Calculated properties

## Cd₃Mg₂S₃Te₂ (R3m, rhombohedral), under uniaxial strain of -1.6% in the [11-20] direction
PBEsol results
lowest optical-branch frequency at the BZ center (negative for an imaginary mode): 22.65 cm-1

## BCa₂Co₂Si (Immm, orthorhombic), ε_biax = -3% in the (100) plane
PBEsol results
lowest optical-branch frequency at the BZ center (negative for an imaginary mode): 105.2 cm-1